When a surface Ta atom (bonded to 5 N, and to O of the adsorbate; 0.5 Å below the adsorbate-free surface's top heavy atom) beside reacted H2O (split into OH (on Ta) and H (on N)) on adsorbate-free cubic-phase TaN(100) with structural distortion (coverage 0.65 per nm²) is calculated with RPBE ΔSCF on r²SCAN+rVV10 geometries (remark: its lab check passed, but had no case like this; the thin slab distorts; the surface is metastable, as it has a lower form; the slab is probably too thin, so it may be 0.4 eV off; other products may be lower), the XPS chemical shift of Ta 4f7/2 from the substrate component is 0.36 eV.